Calculated properties

missing In atom near the HfO$_2$/InAs(001) interface, In-terminated on the InAs side, in the InAs slab, 0.2 Å away from its lower cation-terminated (001) boundary with HfO$_2$ (interface no. 2), bonded neighbours 2 As and 3 O by HSE06 (remark: one site in one model; one charge is only metastable; includes a wider rearrangement of the stack; the carrier is trapped on other atoms nearby; the defect moves or rebonds away from this site; not converged with the cell's size; this method missed its lab check) → trap energy E$_T$ − E$_V$ for the +1/0 transition, with respect to the InAs valence band 1.39 eV, E$_{CBM}$(InAs) − ε(+1/0) -1.14 eV, thermodynamic charge-state transition energy (+1/0) measured from the valence band top of amorphous HfO$_2$ 3.54 eV, (+1/0) charge transition level below the CBM of amorphous HfO$_2$ 2.01 eV, trap energy E$_T$ − E$_V$ for the 0/-1 transition, with respect to the InAs valence band -0.19 eV, E$_{CBM}$(InAs) − ε(0/-1) 0.43 eV